{"formula": "complex of a Si vacancy and added H near the a-SiO2/a-InGaZnO4 heterointerface", "case": "1.8 Å into the amorphous SiO2 from interface 1", "xc": "HISS", "remark": "one site in one model; includes a wider rearrangement of the stack; a broken-symmetry spin state; not checked against measurements", "E_b(H) at constant q = +2 (vs. free H atom, E_b > 0 means bound) [eV]": 4.20}